DFT results

Task: estimate the PBEsol at r2SCAN's lattice result for $\mathrm{C_{O}}$ in alpha-quartz silicon(IV) oxide (charge state 0, C1 symmetry).
Answer: ⟨d(C–Si)⟩ over 2 Si neighbors of the defect C 1.796 Å